First-principles data

compound  symmetry  case  theory  remark  energy of formation [eV/atom]  measured
MoZr₄Ge₃  I4/mcm, No. 140  -  hybrid DFT (HSE06)  -  -0.79  -
PdLa₂  Pnma, No. 62  -  PET-OMat-S (machine-learned potential)  -  -0.54  -
CdCu₂GeSeS₃  P1, No. 1  P1 chemical order, 50% hetero-pairs  BLYP  doubtful: it includes the strain energy of another functional's geometry  -0.41  -
CuPt₂Co  P4/mmm, No. 123  -  DFT-PBEsol  -  -0.12  -
ScBi2AlGaN5  Cm  -  DFT-PBEsol  -  -0.33  -
AuYOSe  Cmme, No. 67  -  DFT-PBEsol  -  -1.96  -
K₂TeBr₄I₂  C2/m, No. 12  -  revTPSS  doubtful: it includes the strain energy of another functional's geometry  -1.05  -
Ag₂YMg  P4/mmm, No. 123  -  DFT-PBEsol  -  -0.28  -
Sr₄Cu₄AsPBi₂  P6̄m2, No. 187  -  optB88-vdW  doubtful: it includes the strain energy of another functional's geometry  -0.68  -
C12Cl8N4S2  C2/m  -  r²SCAN+rVV10  -  0.23  -
Sr₃As₂  Fdd2, No. 43  -  hybrid DFT (HSE06)  doubtful: it includes the strain energy of another functional's geometry  -1.16  Sr3As2 (phase not stated): formation enthalpy -147.3 kcal/mol (298 K)
AgNa₂RbO₂  I4/mmm, No. 139  -  hybrid DFT (HSE06)  doubtful: it includes the strain energy of another functional's geometry  -0.95  -
ZnPb₅STe₅  P3m1, No. 156  -  hybrid DFT (HSE06)  doubtful: it includes the strain energy of another functional's geometry  -0.35  -
W3Co3Pt2  Pmm2  -  DFT (r2SCAN)  -  0.10  -
CdIrSn2  Cmcm  -  hybrid DFT (HSE06)  doubtful: it includes the strain energy of another functional's geometry  -0.24  -
Sn₂Cd₂Se₃Te  Amm2, No. 38  -  rVV10  -  -0.31  -
GaCdPd₁₀As₂  Pmmm, No. 47  -  r²SCAN+rVV10  doubtful: it includes the strain energy of another functional's geometry  -0.46  -
Al₂Sc₃Lu₃N  Fmm2, No. 42  -  DFT (r2SCAN)  -  -0.70  -
MnCaBaO₄  I4mm, No. 107  -  DFT-PBEsol  -  -2.48  -
CuNi₆Rh  P4/mmm, No. 123  -  optPBE-vdW  doubtful: it includes the strain energy of another functional's geometry  0.04  -
WP  I41/amd  -  DFT (r2SCAN)  -  0.00  -
SnZrBa₂O₆  P4/mmm, No. 123  -  DFT-PBEsol  -  -2.90  -
SnFe₂  P6₃/mmc, No. 194  -  BEEF-vdW  doubtful: it includes the strain energy of another functional's geometry  0.23  -
RbBiS2  R3m  -  WC  -  -0.80  -